Simulation summary

compound, symmetry, system, method, remark, result
BaAg2SiSTe3, P1, "Bi_Te (site 3 of 3), x_Bi = 8.33%", r²SCAN50, -, calculated occupied-unoccupied gap 2.706 eV; total magnetic moment per cell 1 μ_B; largest single-site spin moment (m_max) 0.292 μ_B
Ca2Pd3Si, R-3m, "Ge_Si, x_Ge = 25%", AM05, -, average DOS within approximately ±0.4 eV of the Fermi level 0.370 states/eV per atom
Cr2TaNbC4 (11-20), R-3m, 7.7 Å thick, DFT-PBEsol, -, net magnetization 0.14 μB/atom
Hf2NbMoC4, R3m, "(11-20) surface, 8.0 Å film", hybrid DFT (HSE06), doubtful: it includes the strain energy of another functional's geometry, surface energy 3.22 J m⁻²
Sr7Ca3, P-1, -, DFT-PBEsol, -, ΔEf 0.01 eV per atom
BaP2O4H4, P2/c, "neutral Ba vacancy, 44-atom cell", rev-vdW-DF2, doubtful: it relaxed to a cell whose proportions differ from the given one's by over 8%, calculated width of the largest electronic gap close to EF 4.830 eV; calculated occupied-unoccupied gap 0.000 eV
Zn4SSe3, Amm2, "Te_S, x_Te = 16.7%", hybrid DFT (HSE06), -, "a 4.002 angstrom; cell length b 8.006 angstrom; c 11.32 angstrom; doped-site bond distance d_avg, averaged over the 4 nearest neighbours 2.616 angstrom; volume change per atom 1.548 %"
Ga6Al2N7P, P3m1, "P_N^0 (site 5 of 7), 48-atom simulation cell", r²SCAN+D3(BJ), -, average DOS within approximately ±0.4 eV of the Fermi level 0.055 states/eV per atom